DFT results

compound	space group	case	theory	result	experiment
Al1 Nb1 O4	No. 109	substitutional Ge impurity at the Al site (GeAl), 1 in 6	r2SCAN	unit-cell edge length a 6.454 Å; unit-cell parameter c 5.968 Å; average distance from the dopant site to its 6 nearest neighbors 1.915 Å; change in cell volume per atom 0.434 %	-
c-BN	-	-	r2SCAN	unit-cell edge length a 3.610 Å	a = 3.615 Å (cubic (fcc))
Cd1 Cl6 In1 Rb1	No. 149	-	HSE06	unit-cell edge length a 6.759 Å; unit-cell parameter c 7.334 Å	-
ScRhCuAl	F-43m	Ni substituting for Rh, 1 in 8	r2SCAN	unit-cell edge length a 6.182 Å; average distance from the dopant site to its 8 nearest neighbors 2.645 Å; change in cell volume per atom -0.638 %	-
Sc1 Se2 Y1	No. 164	-	r2SCAN	unit-cell edge length a 3.877 Å; unit-cell parameter c 6.909 Å	-
chalcopyrite CdSnP$_{2}$	-	-	r2SCAN	unit-cell edge length a 5.933 Å; unit-cell parameter c 11.60 Å	a = 5.9 Å
Fe1 Pd12 Ti3	No. 187	-	PBEsol	unit-cell edge length a 5.468 Å; unit-cell parameter c 8.883 Å	-
Fe1 O3 Pb1	No. 148	-	r2SCAN+rVV10	unit-cell edge length a 5.088 Å; density ρ 7.084 g/cm3; average nearest-neighbor distance ⟨d$_{NN}$⟩ 1.981 Å; mean interatomic distance between iron and its 6 nearest neighbouring atoms 1.919 Å	-
O6 Sn1 Sr4	No. 167	substitutional Ga impurity at the Sn site (GaSn), 1 in 4	r2SCAN	unit-cell edge length a 9.860 Å; unit-cell parameter c 12.00 Å; average distance from the dopant site to its 6 nearest neighbors 2.047 Å; change in cell volume per atom -1.058 %	-
HgInAsSe	R3m	Ti substituting for In, 1 in 7	r2SCAN	unit-cell edge length a 4.322 Å; unit-cell parameter c 21.30 Å; average distance from the dopant site to its 4 nearest neighbors 2.506 Å; change in cell volume per atom -1.013 %	-
Cd1 Cu2 Sn1 Te4	No. 121	substitutional Zr impurity at the Cd site (ZrCd), 1 in 4	r2SCAN	unit-cell edge length a 6.290 Å; unit-cell parameter c 12.39 Å; average distance from the dopant site to its 4 nearest neighbors 2.763 Å; change in cell volume per atom 1.049 %	-
La2Pt2Pd4B	I4/mmm	Ni substituting for Pt, 1 in 8	r2SCAN	unit-cell edge length a 6.061 Å; unit-cell parameter c 8.534 Å; average distance from the dopant site to its nearest neighbor 1.988 Å; change in cell volume per atom -0.683 %	-